{"formula": "cristobalite-type germania", "sg": "P41212, no. 92", "case": "P_Ge defect, 1 of 8 replaced", "xc": "GGA-PBEsol", "substitution energy [eV]": -0.32}